DFT results

When Au3In (space group Pmm2) (on the lattice of Au3Ag) is calculated with PBEsol, the electron-phonon coupling parameter is 0.382 and the 300 K electron mean free path is 14.06 nm. When AlPd2Ga (space group Cmcm) (on the lattice of MgPd2Ga) is calculated with r²SCAN, the electron-phonon coupling parameter is 0.945 and the 300 K electron mean free path is 4.617 nm. When AgNi3Al4 (space group Cmmm) is calculated with r²SCAN, the electron-phonon coupling parameter is 0.316 and the 300 K electron mean free path is 12.15 nm. We ran r²SCAN on HfAuZnIn (space group F-43m) (remark: doubtful: two programs disagree under PBEsol) and found that its electron-phonon coupling parameter is 0.634. We ran r²SCAN on fcc Cu (under uniaxial strain of -1% in the [110] direction) and found that its electron-phonon coupling parameter is 0.126 and its 300 K electron mean free path is 40.73 nm. In experiments on unstrained Cu (Fm-3m), the electron–phonon coupling constant is 0.13 (tunnelling). We ran r²SCAN on CuAg (space group Fd-3m) (cell parameters taken from PdAg) and found that its electron-phonon coupling parameter is 0.551 and its 300 K electron mean free path is 10.86 nm. When AgAl5 (space group Pmmm) is calculated with PBEsol, the electron-phonon coupling parameter is 0.466 and the 300 K electron mean free path is 13.82 nm. When NbW (space group Cmmm) (at 5 GPa) is calculated with r²SCAN, the electron-phonon coupling parameter is 0.291 and the 300 K electron mean free path is 15.49 nm. We ran PBEsol on CuAl2 (space group Cmmm) and found that its electron-phonon coupling parameter is 0.446 and its 300 K electron mean free path is 11.82 nm. We ran PBEsol on Ta2Al3 (space group C2/m) and found that its electron-phonon coupling parameter is 0.413 and its 300 K electron mean free path is 6.740 nm. We ran r²SCAN on Zr3Sn (space group Pmmn) and found that its electron-phonon coupling parameter is 0.653 and its 300 K electron mean free path is 2.383 nm. When HfMoB2 (space group Amm2) (on the lattice of TaMoB2) is calculated with PBEsol, the electron-phonon coupling parameter is 0.117 and the 300 K electron mean free path is 26.23 nm. We ran PBEsol on Ti2AlN (space group P63/mmc) (+3.38% shear strain between [0001] and [11-20]) and found that its electron-phonon coupling parameter is 0.273 and its 300 K electron mean free path is 8.445 nm. When body-centered cubic W (under uniaxial strain of +1.5% in the [110] direction) is calculated with PBEsol, the electron-phonon coupling parameter is 0.301 and the 300 K electron mean free path is 16.94 nm. As measured, unstrained W (Im-3m) has an electron–phonon coupling constant of 0.28 (empirical, from tunnelling, Tc and specific heat). We ran PBEsol on ScZrAl4 (space group F-43m) (cell parameters taken from ScZrGa4) and found that its electron-phonon coupling parameter is 0.104 and its 300 K electron mean free path is 15.99 nm. When ZrWGe2Si2 (space group C2/m) is calculated with r²SCAN, the electron-phonon coupling parameter is 0.389 and the 300 K electron mean free path is 8.842 nm.